r²SCAN predicts that CaY2Ag2Au (I4mm) has a formation enthalpy of -0.53 eV atom⁻¹.
r²SCAN gives Ba2GaNbO6 (Fm-3m) an average volume per atom of 13.1 A^3/atom.
PBEsol gives CaAsN (P21/m) an average volume per atom of 18.0 A^3/atom.
r²SCAN predicts that InGaZnO4 (R3m) (-2% strain applied along the [0001] axis) has an average volume per atom of 11.6 A^3/atom.
OFR2 predicts that MoZr2C3 (P3m1) has an average volume per atom of 15.0 A^3/atom.
HSE06 predicts that FeNbO4 (Cmmm) (remark: not the ground state) has a theoretical band gap of 2.45 eV. In experiments on FeNbO4 (phase not stated), the band gap is 2.05 eV (indirect, photoelectrolysis quantum efficiency).
PBEsol predicts that CdCu6In (P-6m2) has a formation enthalpy of 0.02 eV atom⁻¹.
PBEsol gives BeZnPbTe3 (Cc) a static relative permittivity of 15.1.